First-principles data

1. AlCo₂Ti, (100)-oriented film, about 9 Å thick (on the ordered crystal's own axes), with Ga for the outermost Al: MS0 (remark: doubtful: the cells may be in different spin or electronic states, so their differences needn't come from the stated change) work function 3.92 eV
2. ZrIr2Si [Cmcm], (001) surface, 6.9 Å film: PBEsol work function 4.72 eV
3. InZnPt [F4̄3m, no. 216], (110) surface plane, 6.5 Å film: TM work function 4.28 eV
4. GaFeSc₄, (010)-oriented film, about 12 Å thick (on the ordered crystal's own axes), with Mg for the outermost Sc: MS-PBEl work function 3.51 eV
5. NbS₂, vanadium on the niobium site in a sheet, 1 in 12: r2SCAN (remark: doubtful) work function 5.46 eV
6. MoTaSe₄ [Pm, no. 6], two-dimensional structure, 2 layers: HSE12s work function 5.76 eV
7. RuPt8 [I4/mmm], (110) surface, 5.9 Å film: PBEsol work function 5.71 eV
8. Rh₃Sc [Pm3̄m, no. 221], (311) surface plane, 3.5 Å film: HSE06 work function 3.89 eV
9. Ir2AuZn3 [P4/mmm], (110) surface, 8.7 Å film: LDA work function 5.33 eV
10. InPt₄, (100)-oriented film, about 9 Å thick ({310} on the underlying cubic axes): HSE06 work function 4.99 eV
11. SnNiPdZr [F4̄3m, no. 216], (110) surface plane, 6.8 Å film: PBEsol work function 4.18 eV
12. RhRu₅ [Cm, no. 8], (010) surface plane, 5.4 Å film: PBEsol work function 4.63 eV
13. Ta₂TiSi₂ [P4/mbm, no. 127], (100) surface plane, 9.9 Å film: HSE06 work function 4.23 eV
14. RhIr₄ [I4/m, no. 87], (110) surface plane, 4.3 Å film: r²SCAN+SOC work function 5.11 eV
15. AuNiPt₄ [P4/mmm, no. 123], (101) surface plane, 10.7 Å film: mBEEF work function 5.22 eV
16. HfIn2, (001) film, about 13 Å thick: N12 work function 3.62 eV